First-principles data

Formula  Space group  System  Theory  Remark  Result  measured
FeSn2  Fmmm  +2% uniaxial strain along [001]  WC  -  average DOS within approximately ±0.4 eV of the Fermi level 0.609 states/eV per atom; largest atomic spin magnetic moment 1.882 Bohr magnetons  unstrained FeSn2 (tetragonal, I4/mcm): ordered moment 1.6 μB (for Fe, neutron diffraction)
Pb5Ge7  P3  fixed Sn5Ge7 cell  DFT (PBE)  -  average DOS within approximately ±0.4 eV of the Fermi level 0.250 states/eV per atom  -
PdPtNi6Si8  Pm  -  DFT-LDA  -  average DOS within approximately ±0.4 eV of the Fermi level 0.273 states/eV per atom  -
TiMoCN  Cm  -3.6% isotropic strain within the (001) plane  DFT (PBEsol)  -  average DOS within approximately ±0.4 eV of the Fermi level 0.346 states/eV per atom; E(ε) − E(0) 52.68 meV atom⁻¹; ⟨σ∥⟩ (tension positive) -22.91 GPa  -
TiMo3S4Se4  Pmm2  +1% biaxial strain in the (010) plane  GFN1-xTB (tight binding)  doubtful: it relaxed to a cell whose proportions differ from the given one's by over 8%  average DOS within approximately ±0.4 eV of the Fermi level 0.388 states/eV per atom; E(ε) − E(0) -7.813 meV atom⁻¹; ⟨σ∥⟩ (tension positive) 1.480 GPa  -
NbW3S2Se6  Cm  -  GFN1-xTB (tight binding)  doubtful: the average over energy may be far from the value at the Fermi level itself, and can even change the other way  average DOS within approximately ±0.4 eV of the Fermi level 0.312 states/eV per atom  -
Ga5Al5C6P2  P3m1  -  DFT (PBEsol)  -  average DOS within approximately ±0.4 eV of the Fermi level 0.057 states/eV per atom  -
NbW3Se8  P-6m2  +3% biaxial strain in the (0001) plane  rVV10  -  average DOS within approximately ±0.4 eV of the Fermi level 0.245 states/eV per atom; E(ε) − E(0) 22.80 meV atom⁻¹; ⟨σ∥⟩ (tension positive) 5.343 GPa  -
RuIr3Si8  C2/m  -  r2SCAN meta-GGA  -  average DOS within approximately ±0.4 eV of the Fermi level 0.397 states/eV per atom  -
WSn3STe7  Pm  fixed WMo3STe7 cell  r2SCAN meta-GGA  -  average DOS within approximately ±0.4 eV of the Fermi level 0.455 states/eV per atom  -
CoAgCuPd  P3m1  +0.8% isotropic strain within the (0001) plane  DFT (PBE)  -  average DOS within approximately ±0.4 eV of the Fermi level 0.786 states/eV per atom; DOS spin polarization near EF -59.31 %; largest atomic spin magnetic moment 1.836 Bohr magnetons  -
Rh5B4  P63/mmc  under 6 GPa  DFT (PBEsol)  -  average DOS within approximately ±0.4 eV of the Fermi level 0.320 states/eV per atom  -
Hf6NbC4N3  R3m  -1% isotropic strain within the (11-20) plane  DFT (PBEsol)  -  average DOS within approximately ±0.4 eV of the Fermi level 0.214 states/eV per atom; E(ε) − E(0) 4.246 meV atom⁻¹; ⟨σ∥⟩ (tension positive) -5.927 GPa  -
Nb7MoN8  Pmm2  +1.6% biaxial strain in the (010) plane  DFT (PBE)  -  average DOS within approximately ±0.4 eV of the Fermi level 0.262 states/eV per atom; E(ε) − E(0) 10.99 meV atom⁻¹; ⟨σ∥⟩ (tension positive) 10.27 GPa  -
Zr8Mo4CN3  P-3m1  at 16 GPa  WC  -  average DOS within approximately ±0.4 eV of the Fermi level 0.848 states/eV per atom  -
Sn2GeSiSe8  Cmm2  -  revPBE  -  average DOS within approximately ±0.4 eV of the Fermi level 0.419 states/eV per atom  -
Ta3Ti2WN6  P3  +2.4% isotropic strain within the (0001) plane  DFT-LDA  -  average DOS within approximately ±0.4 eV of the Fermi level 0.135 states/eV per atom; E(ε) − E(0) 26.95 meV atom⁻¹; ⟨σ∥⟩ (tension positive) 16.29 GPa  -
Zn3Al2Ge3N8  Pm  -  DFT (PBEsol)  -  average DOS within approximately ±0.4 eV of the Fermi level 0.144 states/eV per atom  -
Nb4VSe8  P63/mmc  under 2 GPa  DFT (PBEsol)  -  average DOS within approximately ±0.4 eV of the Fermi level 0.400 states/eV per atom; DOS spin polarization near EF 32.34 %; largest atomic spin magnetic moment 1.472 Bohr magnetons  -
Ti3V2Si3  P63/mcm  -  r2SCAN meta-GGA  -  average DOS within approximately ±0.4 eV of the Fermi level 0.623 states/eV per atom  -
PdSe2  Pa-3  -  rev-vdW-DF2  -  average DOS within approximately ±0.4 eV of the Fermi level 0.567 states/eV per atom  -
L10 PtMn  -  +3% shear, axes [100] and [001]  RPBE  -  average DOS within approximately ±0.4 eV of the Fermi level 0.502 states/eV per atom; largest atomic spin magnetic moment 3.659 Bohr magnetons  unstrained PtMn (tetragonal, P4/mmm): ordered moment 4.3 μB (for Mn, 290 K)
AuInTe2  P-6m2  under 2 GPa  DFT (PBE)  -  average DOS within approximately ±0.4 eV of the Fermi level 0.455 states/eV per atom  -
MnFe2Pd2Ni7  Pmm2  [010] axis strained uniaxially by -1.6%  DFT (PBE)  -  average DOS within approximately ±0.4 eV of the Fermi level 0.832 states/eV per atom; DOS spin polarization near EF -44.23 %; largest atomic spin magnetic moment 3.487 Bohr magnetons; E(ε) − E(0) 1.444 meV atom⁻¹; σ (uniaxial, tension positive) -2.291 GPa  -